Simulation summary

Calculations on a regular Si-Si bond with added NH near the interface of nitrided SiO2 on Si(001) (1.2 Å into the Si from interface 1) with HISS (remark: one site in one model; shallow levels aren't counted; a lower structure may be missing) yield a charge state of lowest formation energy over the whole Si band gap of 0.00 e.